DFT results

amorphous indium zinc oxide with an atomic In:Zn ratio of 2:1, O atom (neighbours In at 2.09 Å (which has 6 O), In at 2.19 Å (6 O), In at 2.25 Å (5 O); 2.56 Å from the defect) at interstitial H (charge -1; as H on metal; nearest metals In at 1.8 Å, In at 1.9 Å, Zn at 2.6 Å, In at 3.2 Å and Zn at 3.5 Å) by HSE06 ΔSCF on r2SCAN geometries (remark: not checked against measurements; a learned potential made the glass; usually not the lowest form at this charge; without the cell's charged background, about 0.2 eV higher per unit of positive charge) → core-level O 1s binding-energy shift (relative to its element's mean in the defect-free film) -1.04 eV
Si0.5Ge0.5(100)-(2×1) with the dangling bond of every dimer atom saturated by one Cl, O atom (bonded to O, and to Si of the surface; O-O 1.51 Å, O-surface Si 1.76 Å) of intact adsorbed O2, areal coverage of 0.82 per square nanometer by HSE06 ΔSCF on r2SCAN+rVV10 geometries (remark: not checked against measurements; one random arrangement of the alloy; at best metastable, as a reacted form is lower; a bond of the surface opens; less sure, as electrons probably drifted into a level that the hole pulls down) → core-level O 1s binding-energy shift (relative to O bonded to 2 H in gaseous H2O) -2.67 eV
hexagonal lanthanum sesquioxide, complex of silicon at the lanthanum position and the hydrogen interstitial, charge +2, atom: O with 5 La at 2.40 to 2.79 Å, 3.7 Å from the defect by HSE06 ΔSCF on r2SCAN geometries (remark: such values missed their lab check) → core-level O 1s binding-energy shift (relative to the same site in the perfect crystal) -0.10 eV, core-level O 1s binding-energy shift (relative to the mean over O's sites in the perfect crystal) -0.36 eV
amorphous Al2O3 on monolayer WSe2, O atom (bonded to 2 Al at 1.71 to 1.75 Å with an angle of 132°; 0.0 Å from the defect's centre; 1.3 Å into the amorphous Al2O3 from the interface) at an O dangling bond (backed by two Al) (charge -1; 1.3 Å into the amorphous Al2O3 from the interface) in a stack by PBEsol ΔSCF on HSE06+D3(BJ) geometries (remark: atoms' shifts narrowly missed their lab check; one small model of the interface) → core-level O 1s binding-energy shift (relative to the same atom without the defect) -3.47 eV, initial-state part of the O 1s shift (relative to the same atom without the defect) -2.84 eV, final-state (screening) part of the O 1s shift (relative to the same atom without the defect) -0.63 eV